DFT results

Within r2SCAN, CrGeOS (space group P1, #1) is found to have a field gradient Vzz (S) of -6.13 ×10²¹ V/m², a field gradient's asymmetry (S) of 0.85, a quadrupole coupling size (S) of 10.3 MHz and a highest NQR line (S) of 5.73 MHz. Holes in Mg2Ir5SiB2 (space group P4/mbm) was studied in HSE06 + SOC, where its Seebeck coefficient at 600 K (doping 1e+21 per cm³) equals 4 μV/K. CuMn$_{2}$O$_{5}$ (space group C2/c, #15) was studied in r2SCAN, where its Curie temperature equals 176 K, its mean field temperature equals 290 K, its Curie Weiss temperature equals -86 K, its magnon bandwidth equals 245 meV, its spin wave stiffness equals 81 meV Å² and its exchange stiffness equals 2.1 pJ/m. Within r2SCAN+rVV10 with HSE06 band edges, F on O's site in PtOF2 (space group Pca21) is found to have a unpaired electrons (charge -1) of 2.